YCo2Ga (space group Pmma) by r²SCAN -> largest sphere-integrated spin magnetic moment 1.90 μ_B, energy of the lowest competing magnetic order relative to the lowest altermagnetic order -203 meV per magnetic atom
Ca3Ni2PdPt6 (space group R-3m) by r²SCAN -> largest sphere-integrated spin magnetic moment 0.65 μ_B
TiNbO4 (space group P2_1/c) by r2SCAN+U -> largest sphere-integrated spin magnetic moment 0.66 μ_B, energy of the lowest competing magnetic order relative to the lowest altermagnetic order -17 meV per magnetic atom
Cs2Ag2PaTe4 (space group C2/m) by r2SCAN+rVV10 -> largest sphere-integrated spin magnetic moment 1.08 μ_B
Tl2FeVF6 (space group I4/mmm) by r2SCAN+U -> largest sphere-integrated spin magnetic moment 3.46 μ_B
Hg2Ni2OF6 (space group Fd-3m) by r2SCAN+U -> largest sphere-integrated spin magnetic moment 1.74 μ_B, mean spin splitting ⟨ΔEs⟩ of the filled bands (topmost 1 eV) 0.041 eV, average spin splitting in the lowest 1 eV of unoccupied states 0.003 eV, energy of the lowest competing magnetic order relative to the lowest altermagnetic order 0.3 meV per magnetic atom
MnFe2GaN (space group C2/m) by r²SCAN -> largest sphere-integrated spin magnetic moment 2.78 μ_B
NbCoP (space group P21/m) by r²SCAN -> largest sphere-integrated spin magnetic moment 0.55 μ_B
Y2MnPt3Si4 (space group P-4m2) by r²SCAN -> largest sphere-integrated spin magnetic moment 3.46 μ_B
Ca2AlRuO6 (space group P4/mmm) by r²SCAN -> largest sphere-integrated spin magnetic moment 1.35 μ_B
Ce2RuZn4 (space group P4/nmm) by r²SCAN -> largest sphere-integrated spin magnetic moment 1.02 μ_B
AgMnOS (space group P4/nmm) by r²SCAN -> largest sphere-integrated spin magnetic moment 3.61 μ_B